La4MgZn3 [Pmmm], Hf on the La site (Hf_La) (next to 6 La, 2 Mg and 6 Zn), 1 out of 16; PBEsol; D(E) averaged from about 0.4 eV below to about 0.4 eV above EF 0.929 states/eV per atom
Rh2NiInB [P4/mmm]; HSE03 (remark: doubtful: the average over energy may be far from the value at the Fermi level itself, and can even change the other way); D(E) averaged from about 0.4 eV below to about 0.4 eV above EF 0.190 states/eV per atom